Computed values

Mo(OH)Cl$_4$* → MoCl$_4$* + OH* on Mo(110) was studied in r²SCAN+rVV10//rev-vdW-DF2 (remark: this method puts whole depositions too far uphill), where its reaction energy (each species adsorbed separately) equals -1.11 eV. Within rev-vdW-DF2, the reaction H2* → 2 H* on Ru(0001) precovered with 5.9 I per nm² (1.02 nm² cell) (remark: not checked against measurements) is found to have a reaction energy (each species adsorbed separately) of -0.23 eV. the reaction Co(tmeda)Cl2* + SiH3* → Co(tmeda)Cl* + SiH3Cl* on Co/Si-terminated CoSi(100) (tmeda: tetramethylethylenediamine) was studied in rev-vdW-DF2 (remark: this method puts whole depositions too far uphill), where its reaction energy (each species adsorbed separately) equals 0.28 eV. Within rev-vdW-DF2, the cleavage of adsorbed SiCl$_2$F into adsorbed SiCl$_2$ and one F adatom on the Si-terminated (021) face of TiSi$_2$ in the C49 structure (lattice constants ordered a < c < b) (remark: not checked against measurements) is found to have a reaction energy (each species adsorbed separately) of -0.04 eV. Within r²SCAN+rVV10, the reaction Ru(dmbd)(CO)2* + H2 → RuH(CO)2(dmbd·H)* on β-Si3N4(0001) with 6.0 OH and 6.0 NH per nm², carrying the product of Ru(dmbd)(CO)3 → Ru(dmbd)(CO)2* + CO (supercell area of 1.50 nm²) (remark: not checked against measurements; the slab has a lower form) is found to have a reaction energy (from the separated reactants to the adsorbed products, with the surface annealed) of -0.63 eV. The reaction Si-CH3 + CH3OH → Si-OCH3 + CH4 of one molecule with one Si-CH3 bond in organosilicate glass (SiCOH) with two methyl groups to three Si (modelled as Si27C18O45H54) (at one 1.83 Å bond picked for a low transition state, with the attacked Si bonded to 3 O and 1 C, and the leaving C to 3 H and 1 Si at angles of 111°, 111° and 111° to the bond) was studied in r²SCAN+rVV10 (remark: this method missed its lab check on reaction energies; the glass is a bond-switching model), where its reaction energy (from the free gas and the empty glass, with the by-product removed to the gas, negative if favourable) equals -1.24 eV. Within r²SCAN+rVV10, the reaction O-H* + Hf(NMe2)4 → O-Hf(NMe2)3* + HNMe2 (Hf(NMe2)4 = tetrakis(dimethylamido)hafnium) at a full inhibitor layer of 1,3-diisopropylimidazol-2-ylidene (bound by IiPr + H* → C9H17N2*; 0.7 per nm²) on amorphous SiO$_2$ surface bearing 4.1 OH groups per nm² (supercell area of 1.45 nm²) (remark: not checked against measurements; one patch of a glass that a learned potential made; the slab has a lower form) is found to have a reaction energy (from the separated reactants to the adsorbed products) of -2.26 eV and a reaction energy (from the separated reactants to the separated products) of -1.57 eV. Within PBE0-D3(BJ) on r²SCAN+rVV10 geometries, the reaction Si-N + NH3 → Si-NH2 + H-N of one molecule with one Si-N bond in amorphous phase of Si$_4$O$_5$N$_2$ (attack at Si bearing 1 O and 3 N, one 1.71 Å bond chosen as representative, leaving N attached to 3 Si with its other bonds 113° and 119° from it) (remark: the same calculation in r2SCAN+rVV10 missed its lab check on reaction energies; a learned potential made the glass; the attacked bond doesn't fully break) is found to have a reaction energy (from the free gas and the empty glass, negative if favourable) of 1.64 eV. Within rev-vdW-DF2, SiClF* -> SiF* + Cl* on δ-Ni$_2$Si(100) with Ni termination, in the b < a < c setting (remark: not checked against measurements) is found to have a reaction energy (each species adsorbed separately) of -0.07 eV. Within optB88-vdW//r²SCAN+rVV10, the reaction O-H* + HfCp2Cl2 → O-Hf(C5H5)2Cl* + HCl (HfCp2Cl2 = dichlorobis(cyclopentadienyl)hafnium) at a full inhibitor layer of butanethiol (bound by BuSH + OH* → C4H9S* + H2O; 3.3 per nm²) on amorphous HfO2 with 6.7 OH per nm² (1.19 nm² cell) (remark: not checked against measurements; a surface atom is drawn up, over an unknown barrier; one patch of a glass that a learned potential made) is found to have a reaction energy (from the separated reactants to the separated products) of 0.96 eV. Within PBE0-D3(BJ) on r²SCAN+rVV10 geometries, the reaction Si-C + HF → Si-F + H-C of one molecule with one Si-C bond in OSG network (SiCOH) of composition Si$_{32}$C$_{16}$O$_{48}$H$_{32}$ whose bridging units are 25% CH$_2$ (representative scissile bond of 1.86 Å, attacked Si center bearing 2 O and 2 C, departing C bearing 2 H and 2 Si, angled 108°, 110° and 118° from that bond) (remark: the same calculation in r2SCAN+rVV10 missed its lab check on reaction energies; the glass is a bond-switching model) is found to have a reaction energy (from the free gas and the empty glass, negative if favourable) of -0.72 eV. Within r²SCAN+rVV10//rev-vdW-DF2, the surface reaction Al(N(CH$_3$)$_2$)Br$_2$(ads) → Al(N(CH$_3$)$_2$)Br(ads) + Br(ads) on Al-terminated γ-TiAl(110) (remark: this method puts whole depositions too far uphill; the slab's lower magnetic state isn't used) is found to have a reaction energy (each species adsorbed separately) of 0.14 eV. SiH$_3$SiH$_2$(ads) → SiH$_3$(ads) + SiH$_2$(ads) on mixed-terminated (Ni/Si) NiSi(111) was studied in optB88-vdW//rev-vdW-DF2 (remark: not checked against measurements), where its reaction energy (each species adsorbed separately) equals -0.55 eV. The reaction OH* + EtSH → SEt* + H2O (surface group's replacement) on hydroxylated MgO(111) with a bridging OH surface density of 13.1 per nm² (surface supercell of 0.91 nm²) was studied in ωB97M-V//r²SCAN+rVV10 (remark: not checked against measurements; the product isn't quite the equation's), where its reaction energy (from the separated reactants to the separated products) equals 0.75 eV. Within RPBE//rev-vdW-DF2, the surface reaction SiCl$_2$N(CH$_3$)$_2$* → SiClN(CH$_3$)$_2$* + Cl* on the Si-terminated MnP-type RhSi(011) surface (axes b < a < c) (remark: not checked against measurements) is found to have a reaction energy (each species adsorbed separately) of -0.54 eV. The reaction Cl* + H* → HCl(g) (recombinative desorption) at neighbouring atoms of two dimers in one row (Si-Cl and Si-H) on H-passivated Si(001)-2×1, except at the reaction site, with a single subsurface As atom just below that site (surface supercell of 2.36 nm²) was studied in rev-vdW-DF2//r²SCAN+rVV10 (remark: not checked against measurements), where its reaction energy (to the separated products) equals 2.03 eV, its reaction energy (to the adsorbed products, before desorption) equals 1.77 eV and its desorption energy of the gaseous product equals 0.26 eV. the reaction Al(N(CH3)2)(dmap)* → Al(dmap)* + N(CH3)2* on Al-terminated θ-CuAl2(001) (dmap: 1-dimethylamino-2-propoxide) was studied in RPBE//rev-vdW-DF2 (remark: this method puts whole depositions too far uphill), where its reaction energy (each species adsorbed separately) equals 0.04 eV. the reaction cyclo[CH2CHCHCHCHCH]* → C6H6* + H* on Si-terminated Mo3Si(110) was studied in rev-vdW-DF2 (remark: not checked against measurements), where its reaction energy (each species adsorbed separately) equals 0.40 eV. the reaction TaF4* → TaF3* + F* on Al-terminated Al3Ta(110) was studied in optB88-vdW//rev-vdW-DF2 (remark: this method puts whole depositions too far uphill), where its reaction energy (each species adsorbed separately) equals 0.24 eV. the surface reaction Ti(NH$_2$)Br$_3$_ads → Ti(NH$_2$)Br$_2$_ads + Br_ads on TiN(100), N/Ti termination was studied in rev-vdW-DF2 (remark: this method puts whole depositions too far uphill), where its reaction energy (each species adsorbed separately) equals 0.88 eV. The reaction SiH2* → SiH* + H* (decomposition of an adsorbed fragment; the group's H moves to a surface Si atom that is bonded to its site) bridging neighbouring atoms of two dimers in one row (Si and Si) on otherwise clean Si(001)-2×1 with its in-plane lattice constant strained by −3.0% (surface supercell of 2.22 nm²) was studied in HSE06-D3(BJ)//r²SCAN+rVV10 (remark: not checked against measurements; a state with two lone dangling bonds may have a lower, spin-polarized form; its electronic state is in doubt), where its reaction energy equals 0.11 eV. The etch step *NiF + *F → NiF2(g) (the Ni is an adatom, and takes F from the terrace) on NiAl(110) bearing 1.1 F per nm² on the terrace (cell area 0.92 nm²) was studied in RPBE//r²SCAN+rVV10 (remark: not checked against measurements; the open-shell product is less sure), where its reaction energy (to the separated products) equals 2.71 eV, its desorption energy of the gaseous product equals 2.59 eV and its desorption energy of the gaseous product (from its lowest adsorbed form found) equals 2.78 eV. Within rev-vdW-DF2, the reaction CCHCHCHC* → CCHCHCC* + H* on Al/Co-terminated CoAl(110) (remark: not checked against measurements) is found to have a reaction energy (each species adsorbed separately) of 0.36 eV. Within RPBE//rev-vdW-DF2, the reaction Al(CH3)2ClF* → Al(CH3)2F* + Cl* on Al/Rh-terminated RhAl(110) (remark: this method puts whole depositions too far uphill) is found to have a reaction energy (each species adsorbed separately) of -0.16 eV.